Simulation summary

When Ti4VIr3 (I4/mmm) is calculated with PET-OMat-S (machine-learned potential), the E_f is -0.76 eV/atom.